Computed values

rhombohedral MnBiSbTe$_{4}$ [#160] by HSE03 → largest atomic spin magnetic moment 4.427 μB
6H-Ba$_{3}$CaRu$_{2}$O$_{9}$ by AM05 → largest atomic spin magnetic moment 1.175 μB